Simulation summary

Mn₄Rh₇Ge₆ (Im-3m)
functional: DFT (r2SCAN)
magnetic moment: 0.00 μB/atom

BaCaYAlPo₅ (Cmc2₁)
functional: DFT (r2SCAN)
magnetic moment: 0.00 μB/atom

Li₂TeO₄ (P2/c)
functional: DFT (r2SCAN)
magnetic moment: 0.00 μB/atom

Cs₂YbI₂Br₂ (Cmmm)
functional: r2SCAN+rVV10
magnetic moment: 0.00 μB/atom

RbLiO (P4/nmm)
functional: optB86b-vdW
magnetic moment: 0.00 μB/atom

K₂Ag₂Ca₃Br₁₀ (C2/m)
functional: r2SCAN+rVV10
magnetic moment: 0.00 μB/atom

Ir₂SiB₂ (I4/mmm)
functional: DFT (PBE)
magnetic moment: 0.00 μB/atom

Sc₂O₂Te (P-3m1)
functional: DFT (r2SCAN)
magnetic moment: 0.00 μB/atom

Sr₄Ti₃GeO₁₂ (Im-3m)
functional: rev-vdW-DF2
magnetic moment: 0.00 μB/atom

nickeline (NiAs) (P6₃/mmc)
functional: DFT (PBE)
magnetic moment: 0.00 μB/atom

ZrGaSn (I4/mmm)
functional: DFT (r2SCAN)
magnetic moment: 0.00 μB/atom

ScRhSb (F-43m)
functional: DFT (r2SCAN)
magnetic moment: 0.00 μB/atom

BaMg₂Bi₂ (P-3m1)
functional: hybrid DFT (HSE06)
magnetic moment: 0.00 μB/atom

half-Heusler MgPdSb
functional: r2SCAN+rVV10
magnetic moment: 0.00 μB/atom

LiAu(IO₃)₄ (P-1)
functional: DFT (r2SCAN)
magnetic moment: 0.00 μB/atom

cubic antiperovskite Li₃OI
functional: DFT (r2SCAN)
magnetic moment: 0.00 μB/atom

CeNbSi (P4/nmm)
functional: DFT (r2SCAN)
magnetic moment: 0.52 μB/atom

Ca₄Cu₂ZnSi₃ (P2₁/m)
functional: DFT (r2SCAN)
magnetic moment: 0.04 μB/atom

MgMnSi (P4/nmm)
functional: DFT (r2SCAN)
magnetic moment: 0.00 μB/atom

ThIr (Cmcm)
functional: DFT (r2SCAN)
magnetic moment: 0.00 μB/atom

IrPt₂B₂ (R-3m)
functional: DFT (r2SCAN)
magnetic moment: 0.00 μB/atom

kermesite (Sb₂OS₂)
functional: r2SCAN+rVV10
magnetic moment: 0.00 μB/atom

NbVO₅ (P2₁/c)
functional: r2SCAN+rVV10
magnetic moment: 0.00 μB/atom

YOI (P4/nmm)
functional: HSE06+D3
magnetic moment: 0.00 μB/atom

RaAuAs (P-6m2)
functional: r2SCAN+rVV10
magnetic moment: 0.00 μB/atom

ErZn2Si2 (I4/mmm)
functional: DFT (r2SCAN)
remark: 4f moments left out
magnetic moment: 0.00 μB/atom

TaSiAs (P4/nmm)
functional: DFT (r2SCAN)
magnetic moment: 0.00 μB/atom

BiTeI (P3m1)
functional: r2SCAN+D4
magnetic moment: 0.00 μB/atom

Na₂SiTeO₆ (P-1)
functional: DFT (PBE)
magnetic moment: 0.00 μB/atom

Zn4Te3Se (P-43m)
functional: r2SCAN+D4
magnetic moment: 0.00 μB/atom

Ti2Au2C (P-3m1)
functional: DFT (r2SCAN)
magnetic moment: 0.00 μB/atom

KAgCl3 (R-3c)
functional: r2SCAN+rVV10
magnetic moment: 0.00 μB/atom